First-principles data

Q: What does r²SCAN give for Pd3Na2O4 (Immm, #71)?
A: The volume is 12 Å³/atom.